DFT results

Crystal & Space group & System & Functional & Remark & Result \\
\hline
silver(I) arsenate & P-43n & - & r2SCAN-L & - & density of states N(E) averaged over approximately EF ± 0.4 eV 0.284 states/eV per atom \\
Hf2NiCu3AlGa & P3m1 & +2.25% biaxial strain in the (0001) plane, other dimensions held & vdW-DF-cx & - & density of states N(E) averaged over approximately EF ± 0.4 eV 0.445 states/eV per atom \\
In8Rh4Ni2SrBa & P2/m & at the lattice parameters of BaSrIr2Rh4In8 & HISS+SOC & - & density of states N(E) averaged over approximately EF ± 0.4 eV 0.414 states/eV per atom \\
Ni9PtFe2 & Cmmm & +1.5% uniaxial strain parallel to [001] & PBEsol & - & density of states N(E) averaged over approximately EF ± 0.4 eV 1.104 states/eV per atom; spin polarisation near the Fermi level -50.35 %; max. atomic spin moment ms 2.825 Bohr magnetons; strain-induced change in total energy 1.275 meV per atom; tension-positive uniaxial stress 2.481 GPa \\
CrSbS2 & C2/m & - & PBEsol & doubtful: it relaxed to a cell whose proportions differ from the given one's by over 8% & density of states N(E) averaged over approximately EF ± 0.4 eV 0.288 states/eV per atom; max. atomic spin moment ms 2.622 Bohr magnetons \\
Ni7PdGe4 & P-3m1 & - & TASK & - & density of states N(E) averaged over approximately EF ± 0.4 eV 0.503 states/eV per atom \\
Al7NiRh2Pt4 & C2/m & - & HSE06 & - & density of states N(E) averaged over approximately EF ± 0.4 eV 0.315 states/eV per atom \\
NiIrMo2Si2 & F-43m & under an applied pressure of 4 GPa & PBEsol & - & density of states N(E) averaged over approximately EF ± 0.4 eV 0.928 states/eV per atom \\
CuPt12Fe3 & P4/mmm & - & HSE06 & not the ground state & density of states N(E) averaged over approximately EF ± 0.4 eV 0.440 states/eV per atom; spin polarisation near the Fermi level -4.00 %; max. atomic spin moment ms 3.828 Bohr magnetons \\
Pd5Mn & Amm2 & -1.5% uniaxial strain parallel to [100] & PBEsol & - & density of states N(E) averaged over approximately EF ± 0.4 eV 1.307 states/eV per atom; strain-induced change in total energy 1.787 meV per atom; tension-positive uniaxial stress -2.859 GPa \\
MoAl & C2/m & - & HSE06 & - & density of states N(E) averaged over approximately EF ± 0.4 eV 0.436 states/eV per atom \\
Cu3AsSeS3 & Amm2 & - & mBEEF & - & density of states N(E) averaged over approximately EF ± 0.4 eV 0.224 states/eV per atom \\
FeCu12In3 & P4/mmm & - & PBEsol & - & density of states N(E) averaged over approximately EF ± 0.4 eV 0.447 states/eV per atom; spin polarisation near the Fermi level -34.05 %; max. atomic spin moment ms 2.580 Bohr magnetons \\
Os3WP6Sb2 & Cm & at the lattice parameters of WMo3P6Sb2 & r2SCAN & - & density of states N(E) averaged over approximately EF ± 0.4 eV 0.430 states/eV per atom \\
Zr2WNbS8 & P3m1 & under an applied pressure of 1.5 GPa & PBEsol & - & density of states N(E) averaged over approximately EF ± 0.4 eV 0.360 states/eV per atom \\
Ta2Nb2MoP5 & P-6m2 & -2.25% uniaxial strain along [11-20] & BEEF-vdW & - & density of states N(E) averaged over approximately EF ± 0.4 eV 0.310 states/eV per atom \\
ordered Zr0.5Ti1.5B & P-1 & +1.5% biaxial strain parallel to (100) & HSE06 & - & density of states N(E) averaged over approximately EF ± 0.4 eV 0.453 states/eV per atom; strain-induced change in total energy 6.955 meV per atom; mean biaxial stress (tension positive) 5.159 GPa \\
Ga2Ni3Sc & P63/mmc & -1% uniaxial strain parallel to [0001] & HISS+SOC & - & density of states N(E) averaged over approximately EF ± 0.4 eV 0.311 states/eV per atom \\
Cu3RuNb2 & P63/mmc & at the lattice parameters of Nb2RuAl3 & r2SCAN & - & density of states N(E) averaged over approximately EF ± 0.4 eV 1.173 states/eV per atom \\
ordered InSb0.5As0.5 & P-6m2 & under an applied pressure of 1 GPa & PBEsol & - & density of states N(E) averaged over approximately EF ± 0.4 eV 0.443 states/eV per atom \\
ordered Zr0.2Ti0.8Se2 & P-3m1 & at the lattice parameters of ZrTi4S10 & r2SCAN+D3(BJ) & - & density of states N(E) averaged over approximately EF ± 0.4 eV 0.286 states/eV per atom; GH 43.48 GPa; isotropic Young's modulus in the Voigt–Reuss–Hill (VRH) scheme 109.2 GPa; elastic constant C11 156.6 GPa; elastic constant C12 43.25 GPa; elastic constant C13 39.85 GPa \\
Au2V & Cmcm & +3.6% biaxial strain parallel to (010) & HLE17 & - & density of states N(E) averaged over approximately EF ± 0.4 eV 0.585 states/eV per atom; max. atomic spin moment ms 2.799 Bohr magnetons \\
SnNi2SeS2 & C2/m & - & r2SCAN+rVV10 & - & density of states N(E) averaged over approximately EF ± 0.4 eV 0.522 states/eV per atom \\
Mg4BC & P-3m1 & P-3m1 site ordering, fraction of unlike pairs = 0% & TM & - & density of states N(E) averaged over approximately EF ± 0.4 eV 0.248 states/eV per atom; ΔE vs. P3m1 order 200.3 meV per atom \\